r2SCAN with HSE06 band edges gives SiGe(110) with a HfSi2 overlayer an electron injection barrier of 0.589 eV and a hole injection barrier of 0.445 eV.

r2SCAN+rVV10 with HSE06 band edges predicts that GaSe(0001) [P63/mmc] deposited on tetragonal TeO2(101), fit 2 has a VBM of GaSe relative to TeO2 of 1.59 eV and a CBM of GaSe relative to TeO2 of -0.745 eV.

r2SCAN+rVV10 predicts that the cubic TiN(100)/proustite Ag3AsS3(11-20) interface has a minimum interfacial distance of 2.24 angstrom and an interface dipole of -1.19 eV.

DFT (r2SCAN) predicts that hexagonal Hf3GaC2 (P63/mmc, hexagonal) has a G-modulus of 130 GPa and a tensile modulus of 311 GPa.

r2SCAN+rVV10 gives monolayer Sb2Te3 on Sn(100) a rigid work of separation of 0.440 J/m2, an interfacial separation d_int of 3.18 angstrom, a contact work function of 4.21 eV and a vacuum level with the sheet relative to that without it of 0.155 eV.

DFT (r2SCAN) predicts that Ti4GaC3 (P63/mmc) has a compression modulus of 187 GPa.

r2SCAN+rVV10 gives the cubic TiN(100)/tetragonal FeGa3(001) interface (remark: this method failed a lab check: work of separation) a work of separation per unit area of 1.34 J/m2.

r2SCAN+rVV10 gives the hexagonal PtSn(10-10)/tetragonal SnO(001) interface (remark: this method failed a lab check: work of separation) a work of separation per unit area of 0.465 J/m2.

r2SCAN+rVV10 gives the orthorhombic Ni3B(011)/polar orthorhombic ZrO2(100) interface (remark: this method failed a lab check: work of separation) a work of separation per unit area of 1.59 J/m2.

r2SCAN+rVV10 gives Aem2 Ta3S2(010) on Pnma SrTa2O6(100) (remark: this method failed a lab check: work of separation) a work of separation per unit area of 1.03 J/m2.

r2SCAN+rVV10 predicts that the MAX-phase V2GaC(0001)/tetragonal HgCdTe2(100) [zincblende (110)] interface (remark: this method failed a lab check: work of separation) has a work of separation per unit area of 2.35 J/m2.

r2SCAN+rVV10 with HSE06 band edges gives orthorhombic Ag2O3(010) deposited on scheelite-type SrZnF4(001) a VBM of Ag2O3 relative to SrZnF4 of 2.28 eV and a CBM of Ag2O3 relative to SrZnF4 of -3.67 eV.

DFT (r2SCAN) predicts that hexagonal LiCu2Sn (P63/mmc, hexagonal) has a net magnetization of 0.0 μB/atom.

r2SCAN+rVV10 with HSE06 band edges gives rhombohedral InSe(0001) deposited on rhombohedral KHoS2(0001) (remark: 4f levels left out) a VBM of InSe relative to KHoS2 of -1.34 eV and a CBM of InSe relative to KHoS2 of -3.40 eV.

r2SCAN+rVV10 predicts that the A15 W(111)/rhombohedral Y2C(0001) interface has a work of separation per unit area of 3.32 J/m2, a minimum interfacial distance of 3.14 angstrom and a contact potential difference Φ(W) − Φ(Y2C) of 0.466 eV.

an optimally tuned hybrid with spin-orbit coupling gives CsSO3F (P21/c) a calculated band gap of 10.5 eV.